r2SCAN+rVV10 predicts that the cesium barium phosphide CsBaP in F-43m, no. 216 has a formation enthalpy of -0.73 eV per atom.
PBEsol gives ZrNiAl in P-62m a formation enthalpy of -0.67 eV per atom.
r²SCAN gives intermetallic NaHgBi in F-43m, no. 216 a formation enthalpy of -0.29 eV per atom.
r2SCAN+rVV10 gives VO(OH)2 (vanadyl hydroxide) in Amm2, no. 38 a formation enthalpy of -1.87 eV per atom.
r2SCAN+rVV10 gives the rubidium sodium cadmium antimonide RbNaCd2Sb2 in P-3m1, no. 164 a formation enthalpy of -0.45 eV per atom.
r2SCAN+rVV10 gives F6 In2 Si1 in P-3m1, no. 164 a formation enthalpy of -2.76 eV per atom.
r²SCAN predicts that ScTeCl in Pmmn has a formation enthalpy of -1.85 eV per atom.
r2SCAN+rVV10 predicts that the thallium silver thorium telluride Tl2Ag2ThTe4 in C2/m, no. 12 has a formation enthalpy of -0.67 eV per atom.
PBEsol gives KRh2Ge2 in I4/mmm a formation enthalpy of -0.44 eV per atom.
r²SCAN predicts that the copper iron sulfide Cu3FeS8 in R-3, no. 148 has a formation enthalpy of -0.26 eV per atom.
r²SCAN predicts that the potassium gallium oxide K3GaO3 in C2/m, no. 12 has a formation enthalpy of -1.78 eV per atom.
r2SCAN+rVV10 predicts that YBr4O2(ClO2) in P-1 has a formation enthalpy of -0.80 eV per atom.